amorphous SiO2 film surface with an areal OH density of 4.1/nm², reaction O-[C10H23Si]* + MoCl5 → O-MoCl4* + [C10H23Si]Cl at a full inhibitor layer of (dimethylamino)dimethyl(octyl)silane (bound by SiMe2(nOct)(NMe2) + H* → SiC10H23* + C2H7N; 2.8 per nm²), less one molecule per cell,, in-plane cell area 1.45 nm², pressure of the gas 10 Pa; transition-state theory on r²SCAN+rVV10 (remark: not checked against measurements; one patch of a glass that a learned potential made; the reference layer relaxed to a lower form; the slab has a lower form; with estimated vibrations); log10 of the prefactor of the reaction from the adsorbed state in s⁻¹ at 400 °C 10.6; common logarithm of the forward reaction rate coefficient (per second, from the adsorbed state) at 400 °C -10.1
wz-CoO(0001) with 5.7 bridging OH nm⁻², as a model of the native oxide on cobalt, reaction O-H* + HfCp2Me2 → O-Hf(C5H5)2Me* + CH4 (HfCp2Me2 = bis(cyclopentadienyl)dimethylhafnium), in-plane cell area 1.40 nm², pressure of the gas 10 Pa; transition-state theory on r²SCAN+rVV10 (remark: this method missed its lab check on sticking probabilities; an approximate top, which may be no true saddle; the saddle covers only part of the step); Arrhenius parameter E_a for the rate constant from the adsorbed state at 250 °C 0.48 eV; log10 of the prefactor of the reaction from the adsorbed state in s⁻¹ at 250 °C 11.4; common logarithm of the forward reaction rate coefficient (per second, from the adsorbed state) at 250 °C 6.8; log k_b (base 10, backward reaction, s⁻¹) at 250 °C -6.0; log10 γ (γ = reaction probability per collision) at 250 °C -3.6
bare TiN(100), trimethylgallium adsorbed on a full inhibitor layer of aniline (bound by aniline → C6H6N* + ½ H2; 4.5 per nm²), less one molecule per cell,, 1.78 nm² cell; optB88-vdW//r²SCAN+rVV10 (remark: not checked against measurements); adsorption energy for molecular (undissociated) adsorption, negative if favorable -0.91 eV
bare Ru(0001), reaction TiBr4 → TiBr3* + Br* at a full inhibitor layer of aniline (bound by aniline → C6H6N* + ½ H2; 1.9 per nm²), less one molecule per cell,, 1.57 nm² cell; r²SCAN+rVV10 (remark: not checked against measurements; from a constrained structure, not a true saddle); TS energy relative to separated reactants -4.21 eV; shift of the transition-state energy by the inhibitor, inhibited less uninhibited surface, each at its best site 0.14 eV
Mo(110)-(2×1)-O (0.5 ML, threefold hollow sites), reaction Ru(tmm)(CO)3 → RuC6H6O2* + CO* (Ru(tmm)(CO)3 = tricarbonyl(trimethylenemethane)ruthenium) at a full inhibitor layer of (dimethylamino)trimethylsilane (bound by SiMe3(NMe2) → SiC3H9* + C2H6N*; 1.1 per nm²), less one molecule per cell,, in-plane cell area 1.82 nm², pressure of the gas 10 Pa; transition-state theory on r²SCAN+rVV10 (remark: not checked against measurements; from a constrained structure, not a true saddle; the product can fall back, so it assumes a further step that takes 1 s; with estimated vibrations); log10(r_net / s⁻¹) per site at 150 °C, competing reactions neglected -5.5; log10(r_net / s⁻¹) per site at 250 °C, competing reactions neglected -7.4; log10(r_net / s⁻¹) per site at 350 °C, competing reactions neglected -8.6
amorphous HfO2 film surface with an areal OH density of 6.7/nm², reaction O-H* + HfCpCl3 → O-Hf(C5H5)Cl2* + HCl (HfCpCl3 = trichloro(cyclopentadienyl)hafnium) at a full inhibitor layer of butanethiol (bound by BuSH + OH* → C4H9S* + H2O; 3.3 per nm²), 1.19 nm² supercell; HSE06-D3(BJ)//r²SCAN+rVV10 (remark: not checked against measurements; from a constrained structure, not a true saddle; one patch of a glass that a learned potential made); TS energy relative to separated reactants -0.44 eV; transition-state energy relative to the adsorbed state 1.06 eV; shift of the transition-state energy by the inhibitor, inhibited less uninhibited surface, each at its best site 0.97 eV
clean (110) facet of W, reaction MoOF4 → MoF4* + O* at a full inhibitor layer of butanethiol (bound by BuSH → C4H9S* + ½ H2; 6.1 per nm²), less one molecule per cell,, 1.48 nm² supercell; r²SCAN+rVV10 (remark: not checked against measurements; the reference layer relaxed to a lower form; the top may be a constrained point on the way into the layer); TS energy relative to separated reactants -1.58 eV; shift of the transition-state energy by the inhibitor, inhibited less uninhibited surface, each at its best site 2.69 eV
dimerized Si(100)-(2×1) slab bearing one NH2 per dimer along one side of the row and one H per dimer along the other, reaction Si-H* + MoO2Cl2 → Si-(MoO2Cl2·H)*, in-plane cell area 1.18 nm², pressure of the gas 10 Pa; transition-state theory on r²SCAN+rVV10 (remark: this method missed its lab check on sticking probabilities; an approximate top, which may be no true saddle); log10 of the prefactor of the reaction from the adsorbed state in s⁻¹ at 250 °C 13.2; common logarithm of the forward reaction rate coefficient (per second, from the adsorbed state) at 250 °C 3.8
(0001) facet of wurtzite-type ZnO bearing 5.6 bridging hydroxyl (OH) groups per square nanometer, reaction MoO2Cl2 → MoO2Cl* + Cl* at a full inhibitor layer of (dimethylamino)trimethylsilane (bound by SiMe3(NMe2) + H* → SiC3H9* + C2H7N; 2.8 per nm²), in-plane cell area 1.44 nm², pressure of the gas 10 Pa; transition-state theory on optB88-vdW//r²SCAN+rVV10 (remark: not checked against measurements; from a constrained structure, not a true saddle; the polar slab has an unscreened field; the top may be a constrained point on the way into the layer; with estimated vibrations); Arrhenius parameter E_a for the rate constant from the adsorbed state at 400 °C 0.74 eV; common logarithm of the forward reaction rate coefficient (per second, from the adsorbed state) at 400 °C 5.6; base-10 logarithm of the per-site forward rate in s⁻¹ at 400 °C, assuming no reverse reaction -5.0
clean (111) facet of Cu, reaction C8H18O3P* + H2O → OctPO3H2 + OH* at a full inhibitor layer of octylphosphonic acid (bound by OctPO3H2 → PC8H18O3* + ½ H2; 5.4 per nm²), 1.48 nm² supercell; optB88-vdW//r²SCAN+rVV10 (remark: r2SCAN+rVV10 missed its lab check on layers' densities and losses; a higher saddle may lie on the way; an unconfirmed saddle; other bonds change too); TS energy relative to separated reactants 0.55 eV
unpassivated (111)-oriented CoSi2 with a terminal Si-Co-Si trilayer, reaction MoF6 → MoF5* + F*, 1.10 nm² supercell; RPBE//r²SCAN+rVV10 (remark: r2SCAN+rVV10 missed its lab check on barriers; a higher saddle may lie on the way; a lower path may exist; a structure isn't fully relaxed; includes a rearrangement of the surface; other bonds change too; the adsorbed molecule has a nearly broken bond; the saddle covers only part of the step; the saddle may be that of another motion); transition-state energy relative to the adsorbed state 0.09 eV
amorphous TiO2 film surface with an areal OH density of 4.1/nm², reaction O-H* + Si(nPr)(OMe)3 → O-Si(nPr)(OMe)2* + MeOH (Si(nPr)(OMe)3 = trimethoxy(propyl)silane), in-plane cell area 1.46 nm², pressure of the gas 10 Pa; transition-state theory on r²SCAN+rVV10 (remark: this method missed its lab check on sticking probabilities; one patch of a glass that a learned potential made; the saddle covers only part of the step; the saddle may be that of another motion); log10(r_net / s⁻¹) per site at 150 °C, competing reactions neglected 3.7; log10(r_net / s⁻¹) per site at 250 °C, competing reactions neglected 2.4; log10(r_net / s⁻¹) per site at 350 °C, competing reactions neglected 1.4; log10(r_net / s⁻¹) per site at 450 °C, competing reactions neglected 0.7